Calculated properties

We ran MACE-MPA-0 (machine-learned potential) on monoclinic HfSiN2O [Cc] (remark: without LO-TO splitting) and found that its top zone-centre optical mode is 921 cm⁻¹.